Simulation summary

crystal	symmetry	method	remark	result
potassium pyrovanadate	C2/m, #12	DFT (r2SCAN)	-	magnetic moment per atom 0.00 μB per atom
MgCuIn	F-43m, #216	r²SCAN+rVV10	-	bulk modulus K 67 GPa
Mn6Co5Ga	Cm, #8	DFT (r2SCAN)	-	calculated band gap 0.00 eV
Mg8V5O16	P1	DFT (r2SCAN)	-	formation energy per atom -2.80 eV/atom
CsPrHgSe3	Cmcm, #63	r²SCAN+rVV10	4f moments left out	magnetic moment per atom 0.00 μB per atom
PbMn2F6	Pnma, #62	r²SCAN+U	-	bulk modulus K 71 GPa
Er2Rh3Ge	R-3m	DFT (r2SCAN)	-	density 11.47 g/cc; density of states at the Fermi level 0.52 per eV per atom
RbCuTe3	P21/c, #14	r²SCAN+rVV10	-	volume per atom 34.0 Å³ per atom
CaSnF6	R-3, #148	DFT (r2SCAN)	-	magnetic moment per atom 0.00 μB per atom
CaMgPd	Pnma, #62	DFT (r2SCAN)	-	shear modulus G 24 GPa; Young modulus 62 GPa
TiNbTc2 (221)	Fm-3m, #225	r²SCAN+rVV10	-	E_surf 3.43 J/m²
Cu2MgSiTe4	I-42m, #121	hybrid DFT (HSE06)	-	calculated E_g (direct) 1.64 eV; calculated band-gap energy (incl. SOC) 1.34 eV
Ca2Au6Sb (11-20)	P-3m1, #164	DFT (r2SCAN)	-	E_surf 0.74 J/m²
CsAs3O8	C2/c	hybrid DFT (HSE06)	-	calculated E_g (direct) 4.70 eV; calculated band-gap energy (incl. SOC) 4.70 eV
Li2MgSi	P-43m, #215	r²SCAN+rVV10	with most of the surface rearranged	elongation of the equilibrium crystal shape 1; equilibrium crystal shape (ECS) flatness 1; weighted surface energy of the Wulff shape 0.83 J/m²; E_f of a 5 nm nanoparticle -0.167 eV/atom
MgIn2N2	P63/mmc	r²SCAN+rVV10	-	density 6.50 g/cc; decomposition energy (negative if stable) -5 meV atom⁻¹; energy of cohesion 3.75 eV/atom